First-principles data

Within LDA, the (010) facet of InAl₂As₃ (indium aluminum arsenide) (No. 31) (film 12.4 angstroms in thickness) is found to have an electron affinity of 4.32 eV. Within HSE06+D3(BJ), Se substituting for S (next to 1 Mo and 2 Re) in NbMo2ReS8 (Pmm2) (1 in 16) (remark: doubtful: the cells may differ in a second way, such as a distortion that only some of them made, so their differences needn't come from the stated change) is found to have a substitution energy E_sub of 0.29 eV. Within LDA, neutral gallium on the phosphorus site (Ga_P) (site 3 of 8) in ordered Ga₀.₇₅Al₀.₂₅P (No. 156) (48-atom supercell, referenced to the pure elements) (remark: doubtful: it includes the strain energy of another functional's geometry) is found to have a ΔE_f of 2.36 eV. A neutral Cl vacancy in Cs2RuCl2Br4 (I4/mmm) (36-atom cell, from the pure elements) was studied in r²SCAN, where its ΔE_f equals 1.97 eV. Mg₂Si₃O₈ (No. 12) was studied in GGA-PBEsol, where its m_e* equals 0.40 m_0. The (010) facet of ZrGe (zirconium germanide) (No. 63) (film 10.1 angstroms in thickness) was studied in GAM, where its calculated E_g equals 0.00 eV. In experiments on bulk ZrGe (Pnma), the band gap is 0 eV (metallic, no gap). An antimony dopant on a germanium site (Sb_Ge) (site 2 of 7) in Ge₇SSe₃Te₃ (No. 8) (site fraction 1/28) was studied in r²SCAN, where its substitution energy E_sub equals 0.81 eV. Within HSE, the (112̄0) facet of Mg₂NiO₃ (magnesium nickel oxide) (No. 164) (film 8.9 angstroms in thickness) is found to have a VBM depth below vacuum of 5.20 eV. BrCl (No. 63) was studied in rev-vdW-DF2, where its harmonic average of the effective mass of holes over crystal directions equals 1.674 m_0, its isotropic shear modulus μ (Hill approximation) equals 7.00 GPa, its polycrystalline Young's modulus (Hill) equals 17.60 GPa and its Hill-averaged Poisson ratio equals 0.258. An yttrium dopant on a dysprosium site (Y_Dy) in DyNi₄Cd intermetallic (No. 216) (site fraction 1/4) was studied in HSE (remark: not the ground state), where its DOS within ~0.4 eV of E_F equals 0.350 states/eV per atom, its near-E_F spin polarization equals -14.74 %, its net μ_spin per cell equals 19.82 μ_B and its maximum site-projected spin moment equals 4.909 μ_B. A zinc dopant on an iridium site (Zn_Ir) (4-fold site) in Mg₂Ir₅CuB₂ (magnesium iridium copper boride) (No. 127) (site fraction 1/20) was studied in HSE (remark: doubtful), where its substitution energy E_sub equals 1.10 eV. Within GGA-PBEsol, MnNi₃Ga intermetallic (No. 15) is found to have a heat of formation of -0.24 eV/atom.